MACE-MPA-0 (machine-learned potential) run on CHf2Si (Pmmn) finished: frequency of the lowest Γ-point optical mode (negative values denote imaginary frequencies) = 34.14 cm⁻¹